First-principles data

At the r²SCAN on r²SCAN+rVV10 geometries level, a C atom (bonded to H, 2 C and Ru, and to Ru of the surface) of intact adsorbed Ru(EtCp)2 on Ru(0001) with one hcp-bound O atom per four top-layer Ru atoms (2×2 periodicity) (coverage 0.99 per nm²) shows a Bader charge of C (ground state) of -0.28 e, a Bader charge of C (with the core hole, counting its charge) of -1.19 e and an adsorbate's gain of Bader electrons with the core hole (which overstates the charge transfer) of 0.51.
According to r²SCAN on r²SCAN+rVV10 geometries, a C atom (in a molecule with no bond to the surface; bonded to H and 2 C; one of 5 alike) of intact adsorbed SiPh(OMe)3 on SiO₂ (amorphous, 4.1 surface OH per nm²) (coverage 0.69 per nm²) (remark: one small patch, and a learned potential made the glass; the surface is metastable, as it has a lower form) has a Bader charge of C (ground state) of 0.18 e, a Bader charge of C (with the core hole, counting its charge) of -1.21 e, an adsorbate's gain of Bader electrons with the core hole (which overstates the charge transfer) of 0.06 and a range of the initial-state C 1s shifts over the like atoms (highest less lowest) of 0.24 eV.